DFT results

crystal & space group & case & theory & result \\
\hline
TlSnSe$_{3}$ & No. 2 & - & strained cells' levels (r2SCAN, without spin-orbit coupling) & hole deformation potential 1.4 eV \\
PdP$_{3}$ & No. 204 & - & DFT (r2SCAN) & resistivity ρ at 300 K 92 uOhm cm \\
NbVC & No. 156 & - & DFT (r2SCAN) & V/N 12 Å3/atom \\
AgInTeSe & No. 24 & - & strained cells' levels (r2SCAN, without spin-orbit coupling) & hole deformation potential 2.7 eV \\
Cd3Ga2Te6 & C2 & (21-1) surface & DFT (r2SCAN) & E$_{surf}$ 0.3 J/m² \\
Cd$_{3}$BeTe$_{4}$ & No. 121 & temperature: 300, bands: hse06, carriers: electrons, doping: 19 & AMSET (r2SCAN's bands fitted to HSE06's, with spin-orbit coupling) & AMSET-calculated electron mobility μ$_{e}$ at 300 K 416 cm² V⁻¹ s⁻¹; second-best-axis μ$_{n}$ at 300 K computed with AMSET 424 cm² V⁻¹ s⁻¹; ratio of POP to total scattering rate for electrons in the pristine crystal at T = 300 K 97 %; Fröhlich scattering rate for electrons in the pristine material at 300 K 29.9 per ps; μ$_{e}$ (n = 10¹⁹ cm⁻³, 300 K, AMSET) 430 cm² V⁻¹ s⁻¹; AMSET n-type conductivity at 300 K for n = 10¹⁹ cm⁻³ 689 S/cm \\
Mg4HgS5 & C2/m & - & r2SCAN+rVV10 & V/N 19 Å3/atom \\
ZrAgZn & No. 194 & (11-20) surface & DFT (r2SCAN) & E$_{surf}$ 1.6 J/m² \\